Formula; Case; Functional; Remark; ⟨ICOHP⟩ of H–O bonds, added H bound to 1 O [eV]; ICOBI bond index of the H–O bonds, averaged over added H with O coordination number 1
initially bare tetragonal SrTiO3(001), SrO-ended, after adsorbing 2.5 HCl per nm²; 1.21 nm² cell; r2SCAN+rVV10; from a provisional projection; -9.33; 0.72